Calculated properties

formula	symmetry	method	shortest N nearest-neighbour distance [angstrom]	longest N bond length in the first coordination shell [angstrom]
monoclinic ordered W0.5Mo0.5N	Cc	r²SCAN	2.136	2.261